First-principles data

Crystal & System & Method & Remark & Number of broken back bonds in the cell \\
\hline
S/Mo(211) with 4.1 S atoms nm⁻² adsorbed on the originally clean surface & periodic surface cell, 0.97 nm² in area & r2SCAN+rVV10 & r2SCAN+rVV10's magnetism here may be an artefact & 0 \\
GaN(0001) with F at three quarters of a monolayer relative to top Ga, after HF adsorption of 3.8 per nm² & periodic surface cell, 1.05 nm² in area & r2SCAN+rVV10 & a rebuilt layer, which a real surface needn't reach; the polar slab has an unscreened field & 6 \\
initially bare α-Al2O3(1-102), after replacing 4.1 O per nm² by S & 1.22 nm² cell & r2SCAN+rVV10 & - & 0 \\